Computed values

Q: What does ωB97M-V//ωB97X-D3(BJ) give for the gas-phase dissociation MoOCl(NEt2)⁺ → MoOCl + NEt2⁺ (rearranged) (remark: not checked against measurements)?
A: The ΔE of dissociation at 0 K is 1.07 eV.

Task: estimate the ωB97M-V//ωB97X-D3(BJ) result for the CF3CH2⁺ (rearranged) + F dissociation channel of gas-phase CH2FCF3⁺ (parent molecule: 1,1,1,2-tetrafluoroethane) (remark: not checked against measurements).
Answer: ΔE of dissociation at 0 K 1.67 eV

Task: estimate the ωB97M-V//ωB97X-D3(BJ) result for the dissociation of Si3Cl8⁻ into SiCl3SiClSiCl3⁻ and Cl in the gas phase (parent molecule: octachlorotrisilane) (remark: not checked against measurements).
Answer: ΔE of dissociation at 0 K 2.53 eV

Q: What does ωB97M-V//ωB97X-D3(BJ) give for the gas-phase dissociation CF3CF=CHF⁻ → CF3CFCF + H⁻ (parent molecule: (Z)-1,2,3,3,3-pentafluoropropene) (remark: not checked against measurements; the ion is twisted about the double bond; the ion is at best metastable)?
A: The ΔE of dissociation at 0 K is 4.18 eV.

Task: estimate the ωB97M-V//ωB97X-D3(BJ) result for the gas-phase dissociation La(OMe)3⁺ → La(OMe)2⁺ + OCH3 (remark: not checked against measurements).
Answer: ΔE of dissociation at 0 K 1.10 eV

Task: estimate the ωB97M-V//ωB97X-D3(BJ) result for the OsF2 + O⁺ dissociation channel of isolated OsOF2⁺ (remark: not checked against measurements).
Answer: ΔE of dissociation at 0 K 9.29 eV

Task: estimate the ωB97M-V//ωB97X-D3(BJ) result for the dissociation of SnBr4⁻ into SnBr3⁻ and Br in the gas phase (remark: not checked against measurements).
Answer: ΔE of dissociation at 0 K 1.43 eV

Task: estimate the ωB97M-V//ωB97X-D3(BJ) result for the gas-phase dissociation RuEt(CO)⁻ → Ru(CO) + C2H5⁻ (remark: not checked against measurements; unsure, as CCSD(T) disagrees; a ground state's spin is unsure).
Answer: ΔE of dissociation at 0 K 3.35 eV

Q: What does ωB97M-V//ωB97X-D3(BJ) give for the RhBr + Cl⁺ dissociation channel of isolated RhClBr⁺ (remark: not checked against measurements; a ground state's spin is unsure)?
A: The ΔE of dissociation at 0 K is 6.01 eV.

Task: estimate the ωB97M-V//ωB97X-D3(BJ) result for the gas-phase dissociation AlH(SMe)⁻ → AlH⁻ + SMe (remark: not checked against measurements).
Answer: ΔE of dissociation at 0 K 3.76 eV

Q: What does ωB97M-V//ωB97X-D3(BJ) give for the gas-phase reaction SnOF⁻ → SnO + F⁻ (remark: not checked against measurements)?
A: The ΔE of dissociation at 0 K is 2.75 eV.

Task: estimate the ωB97M-V//ωB97X-D3(BJ) result for the gas-phase reaction SiOI2⁻ → SiI2 + O⁻ (remark: not checked against measurements).
Answer: ΔE of dissociation at 0 K 6.11 eV

Q: What does ωB97M-V//ωB97X-D3(BJ) give for the gas-phase dissociation SiF(NMe2)2⁺ → SiF(NMe2)⁺ + NMe2 (remark: not checked against measurements)?
A: The ΔE of dissociation at 0 K is 4.94 eV.

Task: estimate the ωB97M-V//ωB97X-D3(BJ) result for the gas-phase dissociation PhCF3⁺ → Ph⁺ + CF3 (parent molecule: trifluoromethylbenzene) (remark: not checked against measurements).
Answer: ΔE of dissociation at 0 K 3.36 eV

Task: estimate the ωB97M-V//ωB97X-D3(BJ) result for the gas-phase dissociation Si(O)MeCl⁺ → SiOCl⁺ + CH3 (remark: not checked against measurements).
Answer: ΔE of dissociation at 0 K 2.93 eV

Task: estimate the ωB97M-V//ωB97X-D3(BJ) result for the gas-phase dissociation Cu(acac)(NH3)⁻ (in loosely held pieces) → Cu(NH3)⁻ + acac (acac: acetylacetonato) (remark: not checked against measurements; the ion is at best metastable; a dipole-bound anion wouldn't show in this basis).
Answer: ΔE of dissociation at 0 K 3.22 eV

Q: What does ωB97M-V//ωB97X-D3(BJ) give for the gas-phase dissociation SiCl3(NHtBu)⁻ → SiCl2(NHtBu)⁻ + Cl (remark: not checked against measurements)?
A: The ΔE of dissociation at 0 K is 2.69 eV.

Task: estimate the ωB97M-V//ωB97X-D3(BJ) result for the gas-phase dissociation SiCpF⁻ (rearranged) → SiF + Cp⁻ (remark: not checked against measurements; the ion is at best metastable).
Answer: ΔE of dissociation at 0 K 1.54 eV

Task: estimate the ωB97M-V//ωB97X-D3(BJ) result for the gas-phase dissociation WF3Cl3⁻ → WF3Cl2⁻ + Cl (remark: not checked against measurements).
Answer: ΔE of dissociation at 0 K 3.53 eV

Task: estimate the ωB97M-V//ωB97X-D3(BJ) result for the gas-phase dissociation InMe(SH)⁻ → InMe⁻ + SH (remark: not checked against measurements).
Answer: ΔE of dissociation at 0 K 3.63 eV

Q: What does ωB97M-V//ωB97X-D3(BJ) give for the gas-phase dissociation MoO2Cl2(py)⁻ → MoOCl2(py) + O⁻ (py: pyridine) (remark: not checked against measurements; a ground state's spin is unsure)?
A: The ΔE of dissociation at 0 K is 6.05 eV.

Q: What does ωB97M-V//ωB97X-D3(BJ) give for the gas-phase dissociation Mo(O)H2⁻ → Mo(O)H⁻ + H (remark: not checked against measurements; a ground state's spin is unsure)?
A: The ΔE of dissociation at 0 K is 3.20 eV.